Calculations on the decomposition of surface-bound CH3C(CH2)CC(CH2)CH3 to surface-bound CH3C(CH)CC(CH2)CH3 and hydrogen adatom on Ru(10-11) with RPBE//rev-vdW-DF2 yield an Ea from the adsorbed reactant of 0.27 eV.

Calculations on the reaction Ta(N(CH3)2)* → Ta(CH3NCH2)* + H* on N-terminated ε-TaN(10-11) with rev-vdW-DF2 (remark: this method missed its lab check; the barrier may be too low, as DFT didn't follow the whole path) yield an Ea from the adsorbed reactant of 0.51 eV.

With optB88-vdW//rev-vdW-DF2, we obtain for bond scission in MoOI3* yielding MoOI2* + I* on hexagonal MoSi2(10-11) terminated by Si atoms (remark: the same calculation in rev-vdW-DF2 missed its lab check; the surface itself rearranges) an Ea from the adsorbed reactant of 0.01 eV.

With optB88-vdW//rev-vdW-DF2, we obtain for breakdown of CC(O)CHC(C)O already adsorbed on rhodium (211) into CHC(C)O* and CCO* (remark: the same calculation in rev-vdW-DF2 missed its lab check) an Ea from the adsorbed reactant of 1.29 eV.

With rev-vdW-DF2, we obtain for HCOOH* → HCOO* + H* on Mo(110) already carrying 5.3 × 10¹⁴ Cl adatoms/cm² (slab cell with a surface area of 1.12 nm²) (remark: this method missed its lab check on clean surfaces' barriers; the layer rearranges into a higher form than its reference, and a lower one may exist; the barrier may be too high, as the path starts above the reactants' lowest state) an Ea from the adsorbed reactant of 0.57 eV and an Ea,rev (from separately adsorbed products) of 1.84 eV.

Calculations on CH3CNCH3(ads) → CH3NCCH2(ads) + H(ads) on Si-terminated RhSi(011) (MnP type, axes b < a < c) with rev-vdW-DF2 (remark: this method missed its lab check) yield an Ea from the adsorbed reactant of 1.22 eV.

Calculations on breakdown of Ir(CH2CHCH2)3 already adsorbed on iridium (211) into Ir(CH2CHCH2)2* and CH2CHCH2* with optB88-vdW//rev-vdW-DF2 (remark: the same calculation in rev-vdW-DF2 missed its lab check) yield an Ea from the adsorbed reactant of 0.19 eV and an apparent activation energy relative to the gas-phase reactant of -5.13 eV.

With rev-vdW-DF2, we obtain for Cl atom transfer from adsorbed Al(C2H5)3Cl to the Al-terminated θ-CuAl2(001) surface, leaving Al(C2H5)3* (remark: this method missed its lab check; the saddle is mainly another motion than the bond's breaking) an Ea from the adsorbed reactant of 0.41 eV.

With r²SCAN+rVV10//rev-vdW-DF2, we obtain for CHCHCHCHCH* → CHCHCH* + C2H2* on Ni/Si-terminated NiSi(111) (remark: the same calculation in rev-vdW-DF2 missed its lab check) an Ea from the adsorbed reactant of 0.92 eV.

Calculations on dissociation of adsorbed SiClF3 into SiF3* and Cl* on Si-terminated t-WSi2(112) (tetragonal) with optB88-vdW//rev-vdW-DF2 (remark: the same calculation in rev-vdW-DF2 missed its lab check) yield an Ea from the adsorbed reactant of 0.50 eV and an apparent activation energy relative to the gas-phase reactant of 0.14 eV.

Calculations on the reaction SiFI3* → SiI3* + F* on Ru/Si-terminated CsCl-type RuSi(110) with RPBE//rev-vdW-DF2 (remark: only an estimate, as no saddle converged; further bonds break past the saddle; the reactant is unbound in this method, so this means little) yield an Ea from the adsorbed reactant of 0.92 eV.

Calculations on the reaction chain-C6* → CCCCC* + C* on Si-terminated C54-TiSi2(111) (chain-C6: a chain of bare carbon atoms) with r²SCAN+rVV10//rev-vdW-DF2 (remark: the same calculation in rev-vdW-DF2 missed its lab check; the surface itself rearranges) yield an Ea from the adsorbed reactant of 1.38 eV.